First-principles data

compound, space group, case, theory, result
WMo₃S₆Se₂, Pm, uniaxial strain ∥ [010]: +0.5%, r2SCAN+D3(BJ), calculated lowest direct bandgap 1.550 eV
Ir2B3C, Pmn21, -, DFT (PBE), DOS near EF (about ±0.4 eV) 0.351 states/eV per atom